Simulation summary

At the the study of a defect (r²SCAN+rVV10, against HSE06's band edges) level, a H interstitial defect in Al1 Cd2 Cu1 Te4 (I-42m, #121) shows a mid-gap defect formation energy in the most favourable chemical-potential limit of 1.76 eV.

At the DFT-r2SCAN level, Pt6 Sc1 Zn1 (P4/mmm, #123) shows a bulk modulus B_0 of 227 GPa.

At the DFT-HSE06 level, SrBiNiTaO6 (Pc) shows a net spin moment of 0.00 μB per atom.

According to DFT-PBEsol, a (001)-oriented surface of Cr1 Ge6 Sn6 Te13 (P1, #1) has a surface formation energy of 0.34 J m⁻².

At the DFT-r2SCAN level, KMnAs4 (C2) shows a V/N of 29.1 A^3/atom.

According to DFT-r2SCAN, a (001)-oriented surface of Au6 Ta8 W7 (Fmmm, #69) has a workfunction of 4.98 eV.

According to r²SCAN+rVV10, a (100)-oriented surface of ordered Ga0.875Al0.125Sb (F-43m, #216) has a surface formation energy of 0.87 J m⁻².

According to r²SCAN+U, Al4 Be1 Ni1 O8 (R-3m, #166) has a mass per unit volume of 4.08 g cm⁻³ and a decomposition energy ΔE_d (compound minus competing phases) of 5 meV/atom.

According to DFT-HSE06, Al5 Ga2 In5 S17 Te1 (P1, #1) has a ΔH_f of -0.90 eV atom⁻¹.

According to HSE06+D3, aluminium monotelluride (C2/m, #12) has a V/N of 29.3 A^3/atom.

According to r²SCAN+rVV10, Ca2 F6 Pb1 (Pnma, #62) has a mass per unit volume of 5.59 g cm⁻³, a decomposition energy ΔE_d (compound minus competing phases) of 35 meV/atom and a cohesion energy of 5.12 eV atom⁻¹.

According to r²SCAN+rVV10, Ba1 O7 P2 Ru1 (P2_1/c, #14) has a shear modulus of elasticity of 36 GPa and a Young's modulus of elasticity of 94 GPa.

At the DFT-r2SCAN level, Lu4Pd3 (I4/mmm) shows a ΔH_f of -0.78 eV atom⁻¹.

At the HSE06 without dispersion (on r²SCAN+rVV10's structures) level, Mg2In2Se5 (Pm) (scheme: MBD-FI, parts: layers) shows a HSE06 exfoliation energy without dispersion correction of 6.6 meV/Å².

According to DFT-r2SCAN, scandium monosilicide (Pnma, #62) has a ΔH_f of -0.86 eV atom⁻¹.

According to r²SCAN+rVV10, Gd1 Ge30 Na1 Se8 Te24 (R3m, #160) (remark: the magnetic order is undecided) has a maximum atomic magnetic moment μ_max of 7.05 μB, a net magnetization of 0.05 T and a FM stabilisation energy against the most favourable competing order of 0.0 meV per magnetic atom.

According to r²SCAN+rVV10, Al1 Cu1 Se4 Zn2 (I-42m, #121) has a mass per unit volume of 5.09 g cm⁻³, a decomposition energy ΔE_d (compound minus competing phases) of -1 meV/atom and a cohesion energy of 3.53 eV atom⁻¹.

At the r²SCAN+rVV10 level, a H interstitial defect in Al2 As4 Be1 Sn1 (I-42m, #121) shows a relaxation volume Ω_rel of an interstitial hydrogen atom of 6.5 Å3 and a change in total magnetic moment of the cell on adding one H atom of 0.00 μB.

According to DFT-r2SCAN, Cd1 F6 Zn2 (Pnma, #62) has a mass per unit volume of 5.44 g cm⁻³, a decomposition energy ΔE_d (compound minus competing phases) of 12 meV/atom and a cohesion energy of 3.58 eV atom⁻¹.

At the DFT-r2SCAN level, Cd1 Cl4 Li2 (Fd-3m, #227) shows an ε_∞ (r2SCAN) of 2.99.

According to DFT-HSE06, Gd4 Hf2 Ni1 O12 (P1, #1) has a computed VBM–CBM gap of 1.45 eV.

According to r²SCAN+rVV10, ZnIn2SnSb4 (I-42m) has a ΔH_f of -0.14 eV atom⁻¹.

At the r²SCAN+rVV10, against HSE06's band edges level, a H interstitial defect in Be3 Mg1 Te4 (I-42m, #121) shows a donor depth below E_c of 1.86 eV, an acceptor level position above E_v of 0.88 eV, an ionisation energy of the defect's deepest level with respect to the closer band edge of 0.88 eV and a formation energy of interstitial H⁺ with the Fermi level at the valence band maximum of 1.20 eV.

At the DFT-r2SCAN level, C8 Ta4 Y4 Zr3 (C2/m, #12) shows a shear modulus of elasticity of 91 GPa and a Young's modulus of elasticity of 224 GPa.